First-principles data

Compound & Space group & Case & Method & Remark & Result \\
\hline
PtAl2 & Fm-3m & fluorite-type structure, in compression along [111], other stresses relaxed & DFT (r2SCAN) & past the first instability in r2SCAN & Al–Al bond length (most elongated bond, 20% compressive strain) 3.310 Å; Al–Al bond length (most elongated bond, 22% compressive strain) 3.360 Å; Al–Al bond length (most elongated bond, 24% compressive strain) 3.427 Å \\
tetragonal Ru$_{2}$Al$_{3}$ & I4/mmm, no. 139 & Os$_{2}$Al$_{3}$ prototype, fully relaxed shear in the (110)[1-10] slip system & DFT (r2SCAN) & - & length of the most stretched Al–Al bond at 17.5% shear strain 3.389 Å; length of the most stretched Al–Al bond at 18.6% shear strain 3.411 Å; length of the most stretched Al–Al bond at 19.2% shear strain 3.426 Å; length of the most stretched Al–Al bond at 20.1% shear strain 3.446 Å; length of the most stretched Al–Al bond at 21% shear strain 3.467 Å \\